Calculated properties

Calculations on orthorhombic DyRuNi [Imma] (biaxially strained by -3.6% in the (100) plane, cell otherwise fixed) with PBEsol yield a ⟨σ_∥⟩ (tension positive) of -12.93 GPa.
Calculations on tetragonal Ti4CN [I-4m2] with r²SCAN yield a N(E) within ~0.2 eV of E_F of 0.482 states/eV per atom.
With HSEsol, we obtain for tetragonal Cs2MnF4 [I4/mmm] a net spin moment of 0.0 μ_B/atom.
Calculations on hexagonal Hf2ZrCr3N6 [P-62m] (lattice parameters set to Hf2ZrMo3N6 values) with PBEsol+DMFT yield a largest screened d-shell local moment in the paramagnetic phase of 0.763 Bohr magnetons, a largest instantaneous d-shell moment m_inst of 2.099 Bohr magnetons and a quasiparticle mass enhancement factor m*/m_b of 1.675.
Calculations on rhombohedral ordered Ti0.5Hf0.5N [R-3m] (P = 2 GPa) with optB88-vdW yield a computed band gap of 0.0 eV.
Calculations on rhombohedral Li7NbO6 [R3] (biaxially strained by +2% in the (11-20) plane, cell otherwise fixed) with LDA yield a harmonic average of the effective mass of holes over crystal directions of 1.208 m₀, an E_strained − E_unstrained of 5.492 meV/atom and a ⟨σ_∥⟩ (tension positive) of 4.590 GPa.
Calculations on orthorhombic InGa5Al2P2As6 [Fmm2] ((001) biaxial strain, ε = -1.5%) with PBEsol yield a CBM effective mass of 0.07 m₀.
Calculations on orthorhombic In3Ga3AsSb5 [Pmm2] with r²SCAN (remark: doubtful) yield a refractive index n (λ = 193 nm) of 0.638.
With rev-vdW-DF2, we obtain for triclinic CH3F2NOS [P-1] (P = 0.5 GPa) a CBM effective mass of 1.02 m₀.
Calculations on La2Ni4AlSi3 [P-4m2] with MACE-MPA-0 (machine-learned potential) yield a bulk modulus B of 100 GPa.
Calculations on rhombohedral Y6IrS12 [R-3] with r²SCAN (remark: doubtful: the result may have an error that comes from the set-up or the analysis) yield an average S-site bond length (first coordination sphere) of 2.673 angstrom.
Calculations on rhombohedral NiCo2HfO6 [R3] with PBEsol (remark: doubtful) yield a harmonic average of the effective mass of holes over crystal directions of 3.382 m₀.
With r2SCAN+D3(BJ), we obtain for Y2OS2 [P4/nmm] (on the lattice of Bi2OS2) (remark: doubtful) a harmonic average of the effective mass of holes over crystal directions of 1.128 m₀.
With rev-vdW-DF2, we obtain for monoclinic Sb7PS12 [Pm] a formation enthalpy of -0.3 eV/atom.
With PBEsol, we obtain for monoclinic Cd4Mn6TeS3Se6 [Pm] (lattice parameters set to Cd4Zn6TeS3Se6 values) a N(E) within ~0.4 eV of E_F of 0.298 states/eV per atom, a spin polarization near the Fermi level of -38.03 % and a maximum local spin moment of 4.247 Bohr magnetons.
With PBEsol, we obtain for orthorhombic KNaTa2O6 [Amm2] (P = 10 GPa) a V/N of 12 Å³/atom.
With HSE06+D3, we obtain for CS2 [Cmce] (at 1 GPa) a strong-absorption onset (α = 10 μm⁻¹) of 4.075 eV, a 589 nm reflectivity of 13.95 %, a refractive index n (λ = 589 nm) of 2.192, an optical extinction coefficient at a wavelength of 589 nm of 0.000, a refractive index n (λ = 193 nm) of 0.247 and an optical extinction coefficient at a wavelength of 193 nm of 0.800.
Calculations on tetragonal KNbO3 [P4mm] with evGW@r2SCAN yield a computed band gap of 3.5 eV.
With r²SCAN, we obtain for rhombohedral Au2AgSn4 [R-3m] a V/N of 24 Å³/atom.
Calculations on cubic RbVN2 [Fd-3m] (lattice parameters set to CsVN2 values) with r²SCAN (remark: doubtful) yield a harmonic average of the effective mass of holes over crystal directions of 0.289 m₀.
With PBEsol, we obtain for triclinic Sc2HfZr2Co2 [P1] (+1% [100] uniaxial strain) (remark: doubtful: the average over energy may be far from the value at the Fermi level itself, and can even change the other way) a N(E) within ~0.4 eV of E_F of 1.131 states/eV per atom.
With LDA, we obtain for CuO2 [I41/amd] a formation enthalpy of -0.2 eV/atom.
With PET-MAD-S 1.6 (machine-learned potential), we obtain for rhombohedral GaBPAs [R3m] ((0001) biaxial strain, ε = -1.2%) (remark: without LO-TO splitting) a top zone-centre optical mode of 707 cm^-1.
Calculations on In3Ga3PSb5 [Pmm2] with MS-PBEl yield a 589 nm reflectivity of 75.80 %, a refractive index n (λ = 589 nm) of 2.873, an optical extinction coefficient at a wavelength of 589 nm of 5.699 and an optical extinction coefficient at a wavelength of 193 nm of 2.300.